First-principles data

amorphous-phase MgAl2O4, one He atom, at one cell's bottleneck, in a ring of 3 Al, 1 Mg and 4 O atoms, centred 1.79 Å from the nearest atom of the undisturbed glass, closest contact He to Al 1.87 Å
functional: r2SCAN on r2SCAN+rVV10 geometries
remark: not checked against measurements; a learned potential made the glass
barrier to permeation (highest point of the easiest path through the glass, relative to the free gas): 1.77 eV
barrier to diffusion (highest point of the easiest path through the glass, relative to the lowest site): 1.68 eV